First-principles data

- nickel monoaluminide (NiAl) (Pm3̄m, #221), boron interstitial (Bᵢ), ground-state configuration, B adjacent to 2 Ni and 4 Al: r2SCAN (remark: rough, from a coarse k-mesh) relaxation volume ΔV_rel 12.1 Å^3
- gallium monoarsenide (GaAs), vacancy–zirconium complex (Va(Ga)–Zr(Ga)), at the lowest point of the migration energy curve: HSE06 (remark: a rival form or path lies close; the same calculation in r2SCAN missed its lab check) charge-state -2 relaxation volume, Fermi level pinned to the valence band edge -9.9 Å^3, defect relaxation volume in charge state -2 at E_F = E_CBM -47.4 Å^3
- scandium trialuminide (Al₃Sc) (Pm3̄m, #221), Ru_Al at the (111) CTB, twinned by reflection: r2SCAN (VASP) relaxation volume at a bulk-like site far from the fault plane -2.7 Å^3
- germanium (Ge), substitutional magnesium (Mg(Ge)), lowest-energy structure taken separately for each charge: DD-r2SCAN charge-state -1 relaxation volume, Fermi level pinned to the valence band edge 11.0 Å^3, defect relaxation volume in charge state -1 at E_F = E_CBM 3.3 Å^3, slope of defect formation energy vs. (001) biaxial tensile strain, charge state -1, Fermi level at VBM -66 meV/%, strain derivative of the defect formation energy for uniaxial stress along [110] (tensile strain positive), charge state -1, E_F at the VBM, minimum over defect orientations -56 meV/%, max. dE_f/dε over orientations (uniaxial stress ∥ [110], tensile ε > 0, q = -1, E_F = E_VBM) -9 meV/%
- diamond (carbon), substitutional chlorine (Cl(C)), lowest-energy structure taken separately for each charge: DD-r2SCAN charge-state -1 relaxation volume, Fermi level pinned to the valence band edge 12.4 Å^3, defect relaxation volume in charge state -1 at E_F = E_CBM 11.6 Å^3, biaxial strain coefficient of the defect formation energy ((001) plane, tensile positive), lowest value over all orientations, charge state -1, Fermi energy at the valence-band edge -806 meV/%, maximum dE_f/dε over defect orientations for biaxial tensile strain in the (001) plane, q = -1, E_F at the VBM -571 meV/%, strain derivative of the defect formation energy for uniaxial stress along [110] (tensile strain positive), charge state -1, E_F at the VBM, minimum over defect orientations -608 meV/%, max. dE_f/dε over orientations (uniaxial stress ∥ [110], tensile ε > 0, q = -1, E_F = E_VBM) -189 meV/%
- 4H-carborundum (P6₃mc, #186), platinum incorporated on the silicon sublattice (Pt(Si)), lowest-energy structure taken separately for each charge: HSE06 (remark: not checked against measurements) charge-state +1 relaxation volume, Fermi level pinned to the valence band edge 6.0 Å^3, defect relaxation volume in charge state +1 at E_F = E_CBM 6.4 Å^3, slope of defect formation energy vs. (001) biaxial tensile strain, charge state +1, Fermi level at VBM -122 meV/%, rate of change of formation energy with axial tensile strain, stress applied along [100] only, charge +1, electron chemical potential at the valence band maximum -48 meV/%
- elemental silicon (Si), iron interstitial (Feᵢ), lowest-energy structure taken separately for each charge: r2SCAN relaxation volume of the defect with charge 0 0.2 Å^3, strain derivative of the formation energy in charge state 0 under tensile biaxial strain in the (001) plane -2 meV/%, strain derivative of the defect formation energy under uniaxial tension along [110], charge state 0 -1 meV/%
- titanium trialuminide (TiAl₃) (I4/mmm, #139), boron interstitial (Bᵢ), another low-energy site, B coordinated by 4 Al and 2 Ti, 1.91 Å from the closest ideal Ti lattice site: r2SCAN (remark: rough, from a coarse k-mesh) relaxation volume ΔV_rel 9.2 Å^3